According to r²SCAN, the (021) surface of Sr2Ag5Sn3 in Ibam has a surface energy of 0.75 J m⁻².
According to GGA-PBEsol, MgSc2O4(310) in Fd-3m, no. 227 has a surface energy of 1.48 J m⁻².
According to r²SCAN, BaZnIn6(102) in P4/mmm, no. 123 has a surface energy of 0.55 J m⁻².
At the r²SCAN level, Ca3Pt2(210) in P4/mbm, no. 127 shows a surface energy of 0.84 J m⁻².
At the r²SCAN level, the (010) surface of Ca2Ag2InV3O12 in Cc shows a surface energy of 0.64 J m⁻².
At the r²SCAN level, the (210) surface of Fe3ZnC in Pm-3m shows a surface energy of 1.88 J m⁻².
According to r²SCAN, the (110) surface of GdNi4Al in Cmmm has a surface energy of 1.86 J m⁻².
At the r²SCAN level, TaW2Pd(101) in P42/mmc, no. 131 shows a surface energy of 2.78 J m⁻².
At the r²SCAN level, K3Pd8Hg(0001) in R3m, no. 160 (another cut) shows a surface energy of 0.72 J m⁻².
At the r2SCAN+rVV10 level, CuAu2TaTe4(010) in Pma2, no. 28 shows a surface energy of 0.59 J m⁻².
According to r²SCAN, Ni4Pd2In2N(112) in I4/mmm, no. 139 (no spin) has a surface energy of 1.49 J m⁻².
According to r²SCAN, LiMgZrTaN4(100) in C2, no. 5 has a surface energy of 2.01 J m⁻².
According to r²SCAN, Li2Ta5Os3Ir3Al2Sn3(101) in C2, no. 5 has a surface energy of 2.24 J m⁻².
According to r²SCAN, NiIr3Pt3Au3(0001) in R-3m, no. 166 has a surface energy of 1.00 J m⁻².
According to r2SCAN+rVV10, ordered FeAs0.5P1.5(010) in Pm, no. 6 (no spin) has a surface energy of 2.13 J m⁻².
At the r²SCAN level, Mg2In12Sn10PTe23(010) in Imm2, no. 44 shows a surface energy of 0.23 J m⁻².